DFT results

rhombohedral YAgOTe (space group R-3m) was studied in HSE06, where its computed smallest valence-to-conduction band gap at the same k-point equals 0.953 eV.
rhombohedral KNbO3 (space group R3m) was studied in HSEsol, where its computed smallest valence-to-conduction band gap at the same k-point equals 4.572 eV.